Calculated properties

Calculations on gaseous AlH2(NEtMe2) (name: (ethyldimethylamine)dihydridoaluminium) with ωB97M-V//ωB97X-D3(BJ) yield an Al 3p character of the orbital vacated on vertical ionization of 61 %, an Al 3s character of the orbital vacated on vertical ionization of 19 %, a H 1s character of the orbital vacated on vertical ionization of 11 %, a vacated-MO fraction outside the free atoms' occupied AO shells (vertical ionization) of 6 % and a r_rms of the orbital vacated on vertical ionisation of 1.9 Å.
Calculations on chemical (antisite) disorder in IrSi (space group Pnma, No. 62) (S_LRO = 0.90, versus 1 for the ordered crystal and 0 for random site occupancy) with r²SCAN on PBEsol geometries (remark: a cell changed shape, which a film might not allow) yield an approximate relative contribution of silicon to the PDOS at EF of 11 % and an approximate relative contribution of iridium to the PDOS at EF of 89 %.
With r²SCAN+rVV10 on rescaled rev-vdW-DF2 geometries, we obtain for diffusion of subsurface H toward the Mo(110) surface (adsorbate density 14.3 H nm⁻² (8/cell), subsurface-to-surface path of the weakest-bound atom between its lowest-energy sites, initial depth up to 2.15 Å, remaining adsorbates on the surface) (remark: not checked against measurements; the saddle leads to a state with another adatom moved) a ZPE-uncorrected overall barrier of 0.14 eV.
With scalar-relativistic r²SCAN, we obtain for an isolated Mo⁰–I⁰ atom pair (screened-to-unscreened ratio of the internuclear potential, for the lowest state found) (remark: not checked against measurements) a Coulomb screening function at an internuclear distance of 2.4 Å of -0.000185.